DFT results

When the iron cobalt selenide FeCo2Se4 [C2/m] is calculated with DFT-PBEsol, the density of states within about 0.2 eV of the Fermi level is 0.677 states/eV per atom, the spin polarisation near the Fermi level is -15.96 % and the largest spin moment on one atom is 0.968 μB. When the point defect P_O (site 3 of 4) in barium tungsten oxide Ba2WO5 [Pnma] (1 in 20) is calculated with DFT-PBEsol, the substitution energy is 6.36 eV. When the neutral point defect V_Ni (site 2 of 8) in nickel silicide Ni31Si12 [P321] (43-atom cell, Si-rich) is calculated with DFT-PBEsol, the defect formation energy is 0.64 eV. We ran r²SCAN+SOC on the (110) surface of Mo-Cu compound MoCu [P4/mmm] (9.0 Å film) and found that its work function is 4.29 eV. When the platinum lead phosphide Pt5PbP [P4/mmm] is calculated with DFT-r2SCAN, the volume is 16.5 Å³/atom. We ran PET-OMat-S (machine-learned potential) on a neutral Sn vacancy in PdSnSe3 [C2/m] (30-atom cell, from the pure elements) (remark: doubtful: it includes the strain energy of another functional's geometry) and found that its defect formation energy is 2.31 eV. We ran HSEsol+SOC on a neutral Se vacancy (site 3 of 3) in Nb2W2S5Se3 [Cm] (24-atom cell) and found that its density of states within about 0.4 eV of the Fermi level is 0.336 states/eV per atom. When the Co-Ag-Cu compound CoAgCu5 [P1] is calculated with DFT-PBEsol, the density of states within about 0.4 eV of the Fermi level is 0.659 states/eV per atom and the largest spin moment on one atom is 1.491 μB. When the point defect C_B (next to 1 As and 3 P) in B7P2As3Sb2 [R3m] (1 in 28) is calculated with r²SCAN+rVV10, the substitution energy is 3.02 eV. We ran DFT-PBEsol on the (100) surface of strontium tin antimonide Sr2SnSb2 [P4/mbm] (16.4 Å film) and found that its surface energy is 0.48 J/m2. When MgPb4Se5 [C2/m] is calculated with DFT-PBEsol, the bulk modulus is 54 GPa. We ran HISS on the (100) surface of Ca2ZrO4 [Pbam] (8.5 Å film) and found that its ionization energy is 7.15 eV. We ran TM on the neutral point defect La_Mg in magnesium lanthanum yttrium oxide MgLa2YO [P4/mmm] (40-atom cell, from the pure elements) (remark: doubtful: it includes the strain energy of another functional's geometry) and found that its defect formation energy is 0.71 eV. When the neutral point defect V_Fe in Fe-Co-Pt compound FeCo2Pt [P4/mmm] (32-atom cell, from the pure elements) is calculated with DFT-PBEsol, the defect formation energy is 2.17 eV. We ran DFT-PBEsol on the neutral point defect V_Pt (site 1 of 2) in platinum nickel silicide Pt2Ni12Si7 [P-6] (42-atom cell) and found that its density of states within about 0.4 eV of the Fermi level is 0.471 states/eV per atom. We ran optB88-vdW on the neutral point defect V_Nb in niobium tungsten sulfide NbWS4 [P1] (36-atom cell, from the pure elements) (remark: doubtful: it includes the strain energy of another functional's geometry) and found that its defect formation energy is 6.46 eV. When the (11-20) surface of barium platinum silicide Ba2PtSi [R3m] (6.5 Å film) is calculated with r²SCAN+SOC (remark: doubtful: it includes the strain energy of another functional's geometry), the surface energy is 0.55 J/m2. We ran DFT-r2SCAN on the neutral point defect Co_Mg in Mg-Co compound MgCo [Fd-3m] (24-atom cell) and found that its net spin moment of the cell is 22.06 μB and its largest spin moment on one atom is 2.038 μB. When the point defect Bi_Te (site 1 of 4) in niobium tungsten molybdenum telluride NbWMo2Te8 [P-6m2] (1 in 32) is calculated with r²SCAN+rVV10 (remark: doubtful: the cells may differ in a second way, such as a distortion that only some of them made, so their differences needn't come from the stated change), the density of states within about 0.4 eV of the Fermi level is 0.363 states/eV per atom. We ran PET-OMat-S (machine-learned potential) on the point defect Mn_Co (12-fold site) in Co21B6Sn2 [Fm-3m] (1 in 21) and found that its substitution energy is -0.16 eV. When WMo2S3Te3 [Cm] is calculated with r²SCAN+D3(BJ), the energy of formation is -0.58 eV/atom. We ran AM05 on the (010) surface of Au3InSbBi [P21/m] (6.1 Å film) (remark: doubtful) and found that its density of states within about 0.2 eV of the Fermi level is 0.341 states/eV per atom. We ran DFT-r2SCAN on the neutral point defect V_Sr in strontium iridium nitride Sr3IrN3 [P6_3/m] (28-atom cell) and found that its mean outward shift of the defect site's first shell of neighbours is 0.172 Å and its largest shift of a host atom is 0.389 Å. We ran DFT-HSE06 on tetragonal BTO [P4mm] and found that its lattice constant a is 3.951 Å, its lattice constant c is 4.132 Å, its density is 6.003 g/cm³, its mean distance to the nearest neighbour is 2.069 Å and its mean distance from Ti to its 6 nearest neighbours is 2.011 Å. When BaTiO3 (P4mm) is measured, a = 3.992, c = 4.036 Å (tetragonal perovskite, 298 K) and the density is 6.02 g/cm³ (tetragonal, calculated from crystal structure). When LaCrCl5F [I4mm] is calculated with RS-DDH, the net moment is 0.38 μB/atom. We ran DFT-HSE06 on the InAl2P2As(10-10) surface [P6_3mc] (6.9 Å film) and found that its calculated smallest direct gap is 1.841 eV. When the neutral point defect V_Pd in Mg-Pd-Bi compound Mg2PdBi [P4/mmm] (32-atom cell, from the pure elements) is calculated with DFT-HSE06 (remark: doubtful: it includes the strain energy of another functional's geometry), the defect formation energy is 1.79 eV. We ran DFT-r2SCAN on the Ca-Pt-Sn compound CaPtSn [P31m] and found that its density of states within about 0.4 eV of the Fermi level is 0.433 states/eV per atom. When NbVC [P3m1] is calculated with DFT-HSE06, the density of states within about 0.4 eV of the Fermi level is 0.335 states/eV per atom. We ran r²SCAN+D3(BJ)-ATM on Al substituting for Pt in Ta5VPt2 [P-4m2] (1 in 8) (remark: doubtful: it includes the strain energy of another functional's geometry) and found that its substitution energy is 0.80 eV. When the (010) surface of Mg2Nb2O7 [C2/m] (4.4 Å film) is calculated with N12-SX, the electron affinity is 2.12 eV. When the point defect S_Te in a sheet of Zr3Se4Te2 (25% S) is calculated with DFT-r2SCAN, the ionization energy is 5.47 eV.